HSE06 predicts that TiZrSb (I4mm) has a ΔH_f of -0.54 eV atom⁻¹.

MS0 predicts that LaAuOS (Cmme) has a ΔH_f of -2.15 eV atom⁻¹.

mBEEF predicts that BaRh₃B₂ (P6/mmm) has a ΔH_f of -0.45 eV atom⁻¹.

r2SCAN predicts that MoTaAlC (P-6m2) has a ΔH_f of -0.40 eV atom⁻¹.

SG4 predicts that Ga₅AlP₆ (P3m1) (remark: doubtful: it includes the strain energy of another functional's geometry) has a ΔH_f of -0.39 eV atom⁻¹.

mBEEF predicts that NbPdSi (P6₃/mmc) has a ΔH_f of -0.50 eV atom⁻¹.

rSCAN gives Ti₄SiC₂Sb (P-6m2) (remark: doubtful: it includes the strain energy of another functional's geometry) a ΔH_f of -0.83 eV atom⁻¹.

PET-OMat-S (machine-learned potential) gives Ag₂SbAlSe₄ (I-4) a ΔH_f of -0.34 eV atom⁻¹.

PBEsol+SOC predicts that In₂GaAlP₄ (Pm) (remark: doubtful: it includes the strain energy of another functional's geometry) has a ΔH_f of -0.31 eV atom⁻¹.

r2SCAN predicts that WMo2VC4 (Pmm2) has a ΔH_f of -0.21 eV atom⁻¹.

HSE06 predicts that LaAu₂AgAl₂ (P-3m1) (remark: doubtful: it includes the strain energy of another functional's geometry) has a ΔH_f of -0.62 eV atom⁻¹.

SevenNet-0 (machine-learned potential) gives CdHg₂Zn₂Te₅ (R3m) a ΔH_f of -0.36 eV atom⁻¹.